Computed values

[r2SCAN+rVV10] InAlO₃ (space group P6₃/mmc): ΔHf = -2.61 eV per atom
[r²SCAN] Ba₄CrHfMo₂O₁₂ (space group R-3m): ΔHf = -2.92 eV per atom
[r2SCAN+rVV10] Cd₇SiAs₆ (space group P2₁3): ΔHf = -0.14 eV per atom
[PBEsol] ordered SnSb₀.₅As₀.₅ (space group R-3m): ΔHf = -0.04 eV per atom
[r²SCAN] W2ReC3 (space group R32): ΔHf = -0.10 eV per atom
[r²SCAN] LiLuMo₃O₈ (space group P6₃mc): ΔHf = -2.49 eV per atom
[r2SCAN+rVV10] defect chalcopyrite magnesium gallium selenide: ΔHf = -0.93 eV per atom
[r²SCAN] Hf₂NbHgB₄ (space group P3m1): ΔHf = -0.77 eV per atom
[r2SCAN+rVV10] (B2P3H12)(BF4) (space group P1): ΔHf = -0.84 eV per atom
[r²SCAN] LaN₂ (space group C2/c): ΔHf = -1.05 eV per atom
[r2SCAN+rVV10] Ag2Pb2Te3 (space group R-3m): ΔHf = -0.30 eV per atom
[r²SCAN] Cu3Zn2S5 (space group R3m): ΔHf = -0.54 eV per atom